Simulation summary

Compound, Symmetry, Functional, Remark, Net magnetic moment [μB per atom]
FeB-type CuEu, -, DFT-r2SCAN, -, 3.7
CuF6RbZn, No. 74, DFT-r2SCAN, -, 0.0
HfK2S3, No. 36, r²SCAN+rVV10, -, 0.0
MgZrNiCd, F-43m, r²SCAN+rVV10, -, 0.0
F7TcV, No. 65, r²SCAN+U, -, 0.0
STe4Zr3, No. 166, DFT-r2SCAN, -, 0.0
GeO6PtSr2, No. 225, DFT-r2SCAN, -, 0.0
N2Sr3Te, No. 62, DFT-HSE06, -, 0.0
CdNa2O2, No. 15, DFT-PBEsol, -, 0.0
VCo, Pm-3m, DFT-r2SCAN, -, 1.0
cubic Laves phase lanthanum dialuminide, No. 227, DFT-PBEsol, -, 0.0
HoK3O3, No. 12, DFT-r2SCAN, 4f moments left out, 0.0